Task: estimate the ωB97X-D3(BJ) result for gaseous Ni(OH)⁺ (triplet, cation of: hydroxonickel).
Answer: Ni–O interatomic distance 1.692 Å

Q: What does LDA give for SrTiO3 crystallized in a perovskite lattice ((110) film clamped to the lattice of BaSnO3, space group Cc, pseudocubic axes a ≤ b) (remark: the same calculation in r2SCAN+rVV10 missed its lab check; the cell is polar, so this may be a frozen ferroelectric's response; r2SCAN+rVV10 missed a lab check of how strain shifts anatase's soft mode; omits the quantum motion that keeps real SrTiO3 non-polar)?
A: The soft-mode frequency along the a axis is 95 cm-1, the soft-mode frequency along the b axis is 95 cm-1, the polar soft-mode frequency ω_SM along c is 95 cm-1, the soft-mode fraction of the ionic dielectric tensor component ε_ion,aa is 0.27, the b-axis soft-mode contribution normalized to the b-axis ionic dielectric constant is 0.27 and the soft-mode fraction of the ionic dielectric constant along c is 0.39.

Task: estimate the r2SCAN result for an O atom (of a hydroxyl; neighbours Ga at 1.90 Å (which has 4 O), In at 2.32 Å (6 O); H at 0.982 Å; 0.98 Å from the defect) at interstitial H (charge -1; as a hydroxyl; nearest metals Ga at 2.4 Å, Zn at 2.6 Å, In at 2.8 Å, Ga at 3.1 Å and Zn at 3.3 Å) in InGaZnO4 (amorphous) (remark: such values missed their lab check; a learned potential made the glass; metals trap two of the electrons, and in HSE06 such forms are almost never as stable as charge +1; includes a lasting rearrangement of the glass).
Answer: C_Q (e²qQ/h) of ¹⁷O 7.29 MHz and η (EFG) 0.62

Q: What does RPBE//rev-vdW-DF2 give for the reaction Al(CH3CH(CH3)O)(N(CH3)2)2* → Al(N(CH3)2)2* + CH3CH(CH3)O* on Al-terminated γ-TiAl(110)?
A: The transition-state energy relative to the adsorbed reactant is 0.64 eV and the saddle-point energy with respect to the gaseous reactant is -0.64 eV.

Q: What does HSE06 give for a Ga vacancy near the interface of Al2O3 on GaN(0001) (in GaN, 6.1 Å from interface 1 (GaN (0001), Ga face, against Al2O3), 4 N neighbours) (remark: one site in one model; this method missed its lab check)?
A: The (-1/-2) charge transition level above the VBM of amorphous Al2O3 is 2.19 eV and the energy from the -1/-2 transition level up to the amorphous Al2O3 CBM is 3.25 eV.

Task: estimate the scalar-relativistic CCSD(T) result for a pair of neutral Y and Lu atoms in vacuum (lowest state found, classical two-body scattering using the repulsive portion of V(R), COM collision energy) (remark: not checked against measurements).
Answer: momentum-transfer cross section at 100 eV 5.01 Å², momentum-transfer cross section at 300 eV 3.20 Å² and momentum-transfer cross section at 1000 eV 1.81 Å²

Q: What does LAK on r2SCAN geometries give for a Ga atom (bonded to 5 O; 2.31 Å from the defect) at interstitial H (charge +1; as a hydroxyl; nearest metals Ga at 2.3 Å, Ga at 2.4 Å, Ga at 2.4 Å, Ga at 2.8 Å and Ga at 3.0 Å) in Ga2O3 (amorphous) (remark: such values missed their lab check; a learned potential made the glass)?
A: The nuclear quadrupole coupling constant C_Q of ⁷¹Ga is 15.5 MHz.

Q: What does r2SCAN+rVV10 on r2SCAN geometries give for one Ir atom dissolved in the fluorosilicate dielectric (SiOF) with 7% F (Fermi level in the centre of the gap) (remark: not checked against measurements; the glass is a bond-switching model)?
A: The thermodynamically stable charge state is 0.00 e.

Q: What does PBEsol on HSE06 geometries give for Fe on Ga's site in wurtzite GaN [P63mc] (charge -1, spin 2, about Cs symmetry, nucleus: Ga with 4 N at 1.92 to 1.96 Å, 3.15 Å from the atom with the most spin) (remark: not a gapped ground state in this method; the isotropic part lacks core polarization)?
A: The ⁶⁹Ga isotropic hyperfine coupling is 8.83 MHz and the b(⁶⁹Ga) (axial hf term, A∥ = a + 2b) is 0.76 MHz.

Task: estimate the PBE0-D3(BJ)//ωB97X-D3(BJ) result for Cl atom elimination from WCl2Br upon gas-phase electron capture to leave the WClBr⁻ anion (remark: not checked against measurements; a ground state's spin is unsure).
Answer: minimum energy thermochemically required for the reaction at 0 K 2.49 eV

Task: estimate the DD-PBE0 on HSE06 geometries result for an Al vacancy (VAl) in theta-Al2O3 (charge -1, spin 1, on the Al site with 4 O at a mean 1.77 Å, about C2h symmetry, nucleus: Al with 6 O at 1.85 to 2.02 Å, 1.89 Å from the atom with the most spin, mean of 4 alike) (remark: the isotropic part lacks core polarization).
Answer: ²⁷Al isotropic hyperfine coupling constant -12.4 MHz and axial hyperfine coupling constant b of ²⁷Al with A∥ = a + 2b 0.62 MHz

Q: What does HSE06 give for Si-site Cu (CuSi) in 4H-SiC [P63mc] (4H polytype, charge +1, spin 1, on the hexagonal site of Si, about C1 symmetry, nucleus: Si with 4 C at 1.86 to 1.89 Å, 1.86 Å from the atom with the most spin)?
A: The net spin within the atom's Voronoi cell is 0.010 electrons, the PAW-sphere s spin population of the atom is -0.002 electrons, the p contribution to the site's PAW-sphere spin magnetisation is -0.003 electrons and the d-projected spin magnetization within the atom's PAW sphere is 0.009 electrons.

Q: What does r2SCAN give for interstitial Ag (Ag_i) in monoclinic HfO2 [P21/c] (spin state with total moment 0 μB for defect charge +1 and 1 μB for defect charge 0) (remark: one charge is never the lowest (negative U); from an extrapolated curve; such values missed their lab check)?
A: The relaxation energy in charge state 0, from the equilibrium geometry of charge state +1 is 0.84 eV and the Huang–Rhys factor on the q = 0 potential energy surface, starting from the q = +1 structure is 24.

Q: What does r2SCAN+rVV10//rev-vdW-DF2 give for the surface step SiN(ads) → N(ads) + Si(ads) on TaSi2(10-12) with Si termination (remark: not checked against measurements; the surface itself rearranges)?
A: The surface reaction energy ΔE, each adsorbate in its own cell is 0.23 eV.

Task: estimate the B3LYP-D4/C-PCM with no outer waters result for aqueous [TaOF4(OH)]²⁻ (octahedral, singlet).
Answer: shortest bonded Ta–F distance 1.984 Å, longest bonded Ta–F distance 2.091 Å, Ta–O_oxo distance 1.798 Å and length of the Ta–O(H) bond 1.996 Å

Task: estimate the r2SCAN result for interstitial C at the coincidence interface of C54 TiSi2(001) with Ta-terminated WC-type TaN(0001) (one solute atom per 1.38 nm², matched at 7:19 surface cells, rotated by 4.2°, TaN strained by -1.2% and -1.8%, with a the shortest axis and c the longest) (remark: not checked against measurements; an idealized interface, with no sites tried inside the TaN; the host has moments that may be an artifact).
Answer: most negative segregation energy from an interstitial site in bulk TiSi2 (negative if segregation is favoured) -2.18 eV